- Ni4PtPdMn4 (space group #83): GGA-PBEsol DOS within ~0.2 eV of EF 0.624 states/eV per atom, electron spin polarization in an energy window around EF 30.08 %, maximum atom-resolved spin moment 3.397 μ_B, K_MCA (> 0 for an easy axis) 2.811 MJ/m³, M_orb for the most magnetic atomic species 0.023 μ_B, Hill shear modulus 75.05 GPa
- Nb3Ru4Ag (space group I4/mmm): HSE06 hybrid DFT DOS within ~0.2 eV of EF 0.171 states/eV per atom
- Mn2Ni3Au3 (space group Pmmm): HISS (remark: doubtful: it relaxed to a cell whose proportions differ from the given one's by over 8%) DOS within ~0.2 eV of EF 0.250 states/eV per atom, electron spin polarization in an energy window around EF -17.76 %, maximum atom-resolved spin moment 4.530 μ_B
- molybdenum diselenide (space group #11), -2.4% biaxial strain in the (001) plane: HSE06+D3(BJ) DOS within ~0.2 eV of EF 0.092 states/eV per atom
- AlAu6La2 (space group #164): r²SCAN+rVV10+SOC (remark: doubtful) DOS within ~0.2 eV of EF 0.411 states/eV per atom
- AuTi4AsC2 (space group #187): MS1 DOS within ~0.2 eV of EF 0.671 states/eV per atom
- manganese tetraboride (space group #71), +1.5% biaxial strain in the (001) plane: GGA-PBEsol DOS within ~0.2 eV of EF 0.156 states/eV per atom, electron spin polarization in an energy window around EF -16.17 %, maximum atom-resolved spin moment 0.566 μ_B, E_strain 5.789 meV atom⁻¹, average in-plane stress (tensile positive) 9.490 GPa
- NbIrCuAl5 (space group P3m1): DFT-LDA DOS within ~0.2 eV of EF 0.464 states/eV per atom